Computed values

r2SCAN run on ScCoSn [P4_2/mmc] finished: largest atomic moment = 0.93 μB, magnetisation = 0.00 T, size of the spin polarisation at Fermi level = 0.0 %, lead of parallel spins over the best other order = -32 meV per magnetic atom
r2SCAN run on BaPa2TiN5 [Immm] finished: net magnetic moment = 0.0 μB per atom
PBEsol+DMFT at 600 K with U = 6.4 eV, paramagnetic run on tetragonal MnV2O4 [I4_1/a], u: 6.4, double counting: following, kelvin: 600 finished: paramagnet's gap by DMFT = 1.0 eV, paramagnet's largest lasting local moment along one axis by DMFT = 4.8 μB, largest instantaneous local moment along one axis by DMFT = 4.83 μB
PBE run on Hf3Pt3Si2 [Cmcm] finished: net magnetic moment = 0.0 μB per atom
r2SCAN run on ZrCu2Zn [Fm-3m] finished: shear modulus = 50 GPa, Young's modulus = 133 GPa
r2SCAN+U run on FeAsO4 (iron(III) arsenate) [I4_1md] finished: net magnetic moment = 0.0 μB per atom
HSEsol run on KCaAs [P63/mmc] finished: formation energy = -0.9 eV per atom
r2SCAN+U run on La2MnSiO6 [R-3] finished: formation energy = -3.3 eV per atom
HSE06 run on RbCd4As3 [R-3m] finished: calculated band gap = 0.1 eV
r2SCAN run on Na2MnSnS4 [P2/m] finished: net magnetic moment = 0.0 μB per atom
r2SCAN run on RuBe2Si [Fm-3m] finished: calculated band gap = 0.0 eV
r2SCAN+rVV10 run on LuOCl [R-3m] finished: volume = 18 Å³ per atom
r2SCAN+U run on Rb2NiF6 (rubidium hexafluoronickelate(IV)) [Fm-3m] finished: formation energy = -2.4 eV per atom
HSE06 run on CsCuMg2Se3 [P4_2/mmc] finished: calculated band gap = 1.8 eV
r2SCAN run on Th4AsP2 [I-42d] finished: formation energy = -1.3 eV per atom
PBEsol run on MnVO3F3 [P1] finished: calculated band gap = 0.9 eV
PBE run on Gd3MnI3 [P2_1/m] finished: largest atomic moment = 7.16 μB, magnetisation = 0.00 T, size of the spin polarisation at Fermi level = 0.0 %
r2SCAN+rVV10 run on NaMnTe2 [Pc] finished: formation energy = -0.6 eV per atom
r2SCAN+D3 run on Cd(OH)2 (cadmium dihydroxide) [Cmc2_1] finished: net magnetic moment = 0.0 μB per atom
r2SCAN+rVV10 run on alpha-lead tin tetrafluoride finished: bulk modulus = 38 GPa
r2SCAN+rVV10 run on Sr2V3O9 [P2_1] finished: density = 4.22 g/cm³, energy above competing phases = 9 meV/atom, cohesive energy = 6.15 eV/atom
r2SCAN+rVV10 run on Cs2LiInCl6 [R-3m] finished: formation energy = -2.0 eV per atom
r2SCAN+D4 run on HIO [Pnma] finished: volume = 22 Å³ per atom
HSEsol run on Li2CdAl2Te5 [C2] finished: formation energy = -0.8 eV per atom